Sc₃ZrRu (space group C2/m) / r2SCAN meta-GGA / incompressibility 78 GPa
Ca₂MnP₂ (space group Ibam) / r2SCAN meta-GGA / mean-field transition temperature TMF 1060 K / Curie–Weiss θ -1150 K / magnon bandwidth 116 meV / largest spin-wave velocity 52 km s⁻¹
TiV₂B₄ (space group Immm) / r2SCAN meta-GGA / 3d-projected electron count per Ti site in the occupied bands 2.9 / occupied Ti 3d band centre relative to EF -3.31 eV / 3d-projected electron count per V site in the occupied bands 3.9 / occupied V 3d band centre relative to EF -2.54 eV / 2p-projected electron count per B site in the occupied bands 2.6 / occupied B 2p band centre relative to EF -4.89 eV
VMnNiIr (space group Pmmm) / r2SCAN meta-GGA / magnitude of the spin contribution to the vanadium magnetic moment in the presence of SOC 1.30 Bohr magnetons / magnitude of the spin contribution to the manganese magnetic moment in the presence of SOC 3.32 Bohr magnetons / magnitude of the spin contribution to the nickel magnetic moment in the presence of SOC 0.31 Bohr magnetons / magnitude of the spin contribution to the iridium magnetic moment in the presence of SOC 0.22 Bohr magnetons / total spin moment (SOC included) 2.40 μB per formula unit